orthorhombic La2Rh4ZnGe3 (C222, orthorhombic), Si dopant on a Ge site (4-fold site), sublattice concentration 1/9 by SevenNet-l3i5 (machine-learned potential) → substitution energy -0.28 eV
monoclinic ordered ZnS0.4Se0.6 (Cm, monoclinic), As dopant on a Se site (site 2 of 3), sublattice concentration 1/9 by WC (remark: doubtful: it includes the strain energy of another functional's geometry) → substitution energy 2.04 eV
In4GaAl3P8 (Cm), Tl substituting for Al (site 2 of 2), 1 in 6 by HSE06 → substitution energy 1.86 eV
monoclinic Lu2O3 (C2/m), S substituting for O (site 2 of 5), 1 in 18 by PBEsol+D3 (remark: doubtful: it includes the strain energy of another functional's geometry) → substitution energy 4.09 eV
monoclinic MgLa2Y (C2/m, monoclinic), Cd dopant on a Mg site, sublattice concentration 1/8 by PET-OMAD-S (machine-learned potential) → substitution energy -0.87 eV
rhombohedral SrB2S4 (R-3, rhombohedral), As dopant on a S site (2-fold site), sublattice concentration 1/24 by r²SCAN (remark: doubtful: it includes the strain energy of another functional's geometry) → substitution energy 2.71 eV
ScNi5Al4 (P4/mmm), Cu substituting for Ni (14-fold site), 1 in 20 by HSE06 → substitution energy 0.91 eV
hexagonal Sc3C2Sb (P63/mmc, hexagonal), W dopant on a Sc site (3-fold site), sublattice concentration 1/18 by r²SCAN (remark: doubtful: the cells may differ in a second way, such as a distortion that only some of them made, so their differences needn't come from the stated change) → substitution energy -0.36 eV